When an O vacancy holding one H in amorphous In-Ga-Sn-Zn oxide (In:Ga:Sn:Zn = 2:1:1:2) (mean over sites) is calculated with HISS (remark: a learned potential made the glass; not checked against measurements; in r2SCAN it would probably ionise first at some sites), the lowest E$_b$, metal-bound H → OH, single hop, charge +1 is 1.51 eV.
We ran r2SCAN on the Ru(0001)/bcc Ta(110) CSL heterointerface containing Zr (one solute per 0.76 nm² of interface, lattice-matched at 6:5 surface cells with a 19.5° twist, mismatch strain of 0.2% and -1.8% taken up by Ta) (remark: not checked against measurements; an idealized interface, with no sites tried inside the Ta; the conductor would break within itself first) and found that its E$_{seg}$^FS, solute from a bulk substitutional site in Ru to the Ru fracture surface (negative = binding) is -1.41 eV.
We ran r2SCAN on a single H trapped at an O vacancy in amorphous In–Sb–O with an In:Sb cation ratio of 5:1 (q = 0, d(H–In) = 1.75 Å, 1.88 Å, d$_{min}$(H···O) = 2.71 Å) (remark: a learned potential made the glass) and found that its Bader charge of the hydrogen atom is -0.42 e.
When a Hf atom (in C4H13HfN2O; bonded to O and 2 N, and to 3 O of the surface) of the adsorbed product of the step O-Hf(NMe2)3* + H2O → O-Hf(NMe2)2(OH)* + HNMe2 (earlier: Hf(NMe2)4 binds at O-H and loses NMe2 as HNMe2) on hydroxylated hexagonal La$_2$O$_3$(0001) (10.0 OH/nm²) (surface concentration Γ = 0.83 nm⁻²) is calculated with PBEsol ΔSCF on r2SCAN+rVV10 geometries (remark: its lab check passed, but had no case like this; one of several forms of this termination; the surface is metastable, as it has a lower form; its calibration, in a metal, may not carry over; the product may have lower forms; a little less sure, as it converged slowly; less sure for a transition metal in a compound), the Hf 4f7/2 core-level binding energy (CLBE, from the surface's pre-adsorption vacuum level, aligned to one measured peak) is 18.57 eV.
When iron at an interstitial site in periclase (magnesium oxide) (charge state +3, 5 unpaired electrons, free-carrier scattering neglected, defect concentration 1 × 10²⁰ cm⁻³) is calculated with PBEsol (partly with r2SCAN force constants) + T-matrix and Boltzmann transport (remark: the same calculation in r2SCAN missed its lab check on dopants that give free carriers; the defect's scattering is probably a little low; leaves out scattering by the defect's spin or reorientation), the k$_L$ (T = 200 K) is 38.2 W/mK, the k$_L$ (T = 400 K) is 23.9 W/mK and the k$_L$ (T = 600 K) is 17.2 W/mK.
When the etch step (*Si)3CH + NF2(g) → (*Si)3C• + NHF2(g) (NF2• taking H) on 4H-SiC(000-1), with one H on each top C atom (0.98 nm² cell) is calculated with HSE06-D3(BJ)//r2SCAN+rVV10 with a ωB97M-V cluster correction (remark: r2SCAN+rVV10 missed its lab check on barriers; on the hexagonally stacked one of this polytype's two terraces; semilocal DFT tends to lower or remove radicals' barriers), the energy of the transition state with respect to the infinitely separated reactants is 0.89 eV.
We ran rev-vdW-DF2 on SiH$_3$Cl* dissociation into SiH$_2$Cl* and H* on the Si-terminated (112) surface of tetragonal WSi$_2$ with 8.0 preadsorbed Cl atoms per nm² (simulation cell of 1.24 nm² in the surface plane) (remark: not checked against measurements; the surface itself rearranges; the layer rearranges into a lower form than its reference; the layer rearranges into a higher form than its reference, and a lower one may exist; the layer has a lower arrangement that the search missed; may include a further rebuilding of the surface) and found that its reaction energy E$_{rxn}$, non-interacting separate adsorbates is 0.14 eV.
When Fe_2/1T-SnS$_2$ (monolayer) (lowest-energy configuration found, surface reaction allowed) is calculated with r2SCAN+rVV10 (remark: an atom lies within the surface; it reacts with the surface, and a lower structure may well be missing; its magnetic state differs between methods), the shortest Fe-Fe bond length in the cluster is 2.58 Å, the d$_{min}$(S_surf) is 2.20 Å, the Σq_Bader over the cluster atoms is 1.41 e, the net spin magnetization of the cluster by Hirshfeld partitioning is 5.3 μB and the metal–support adhesion energy of the whole cluster, with the free cluster held in its adsorbed shape (positive if bound) is 6.17 eV.
We ran G0W0@ωB97X-D3(BJ)//ωB97X-D3(BJ) on gaseous Se(SMe)2 (name: bis(methanethiolato)selenium) (remark: not checked against measurements) and found that its BE of occupied level 9 (levels counted from the highest, degeneracies grouped) is 20.6 eV, its BE of occupied level 10 (levels counted from the highest, degeneracies grouped) is 22.7 eV, its BE of occupied level 11 (levels counted from the highest, degeneracies grouped) is 24.3 eV and its BE of occupied level 12 (levels counted from the highest, degeneracies grouped) is 25.1 eV.
When polar Pca2₁ Hf$_{0.5}$Zr$_{0.5}$O$_2$ with cation-site Ta and anion-site N fractions of 12.5% and 6.25% respectively (relaxed lattice parameters and positions (zero stress), one Hf$_{14}$Zr$_{14}$Ta$_4$O$_{60}$N$_4$ SQS, no configurational averaging) is calculated with LDA (remark: not checked against measurements), the bulk modulus (Voigt–Reuss–Hill average) is 239 GPa and the arithmetic mean of the Voigt and Reuss shear moduli is 117 GPa.
We ran r2SCAN+rVV10 on Pca2₁ ZrO$_2$ with Sr on 6.25% and Nb on 12.5% of the cation sites (relaxed lattice parameters and positions (zero stress), one Zr$_{26}$Nb$_4$Sr$_2$O$_{64}$ SQS, no configurational averaging) (remark: not checked against measurements) and found that its bulk modulus (Voigt–Reuss–Hill average) is 188 GPa and its arithmetic mean of the Voigt and Reuss shear moduli is 92 GPa.
We ran PBEsol ΔSCF on r2SCAN geometries on N on O's site next to Zn on Ga's site in beta-Ga2O3 in C2/m (charge 0, on the O site with 3 Ga at 1.84 to 1.94 Å and the Ga site with 4 O at 1.84 to 1.87 Å, atom: Zn with 3 O at 1.90 to 1.97 Å and 1 N at 2.00 Å, part of the defect) (remark: such values missed their lab check, which had only other elements) and found that its Zn 2p core-level shift with respect to Zn_Ga in the -1 charge state is 0.58 eV.
We ran r2SCAN+rVV10 on a shorted capacitor of polar (Pca21) ZrO2 (001) between Mo(110) electrodes (8 cation planes thick, bcc Mo strained to fit the film, abrupt single-domain model, polarization counted from cubic fluorite, with 1/2 O added and 1/2 H added for each outermost cation at its top interface, polarized toward the top interface) (remark: not checked against measurements) and found that its out-of-plane polarisation at the film centre normalised to the bulk value is 97 %.
When AlH(CH$_3$)$_2$Cl(ads) → AlH(CH$_3$)$_2$(ads) + Cl(ads) on Al/Cu-terminated η2-CuAl(001) in the b < c < a axis setting is calculated with rev-vdW-DF2, the stretched Al-Cl bond length in the TS geometry (bond breaking) is 3.24 Å, the magnitude of the TS imaginary frequency with the slab atoms held fixed is 23 cm^-1, the net adsorbate charge at the transition state from Bader analysis is -1.28 e and the ZPE correction to the forward barrier is 0.00 eV.
We ran HSE06 on a defect pair of a gallium antisite on the arsenic site and an arsenic vacancy in zinc blende gallium arsenide (charge 0, spin 1/2, about C1 symmetry, nucleus: Ga with 4 Ga at 2.41 to 2.58 Å, part of the defect and with the most spin) (remark: the isotropic part lacks core polarization) and found that its Fermi contact term for ⁶⁹Ga is -56.6 MHz and its anisotropic part (A∥ − a$_{iso}$)/2 of the ⁶⁹Ga hyperfine interaction is 72.7 MHz.
When one impact of a neutral 25 eV Br atom on Br-terminated Si(100)-(2×1) (one Br per dimer atom) (θ = 0°, impact point 0.1 Å from the uppermost Si atom, impact parameter 0.77 Å to an Br at +2.1 Å and 0.10 Å to an Si at 0 Å relative to the top, T$_s$ = 0 K) is calculated with r2SCAN (remark: not checked against measurements; one trajectory, not a mean), the ΔE$_{final}$ of the relaxed Br-holding slab and everything that left it, at rest, relative to the untouched slab plus free Br is 4.45 eV.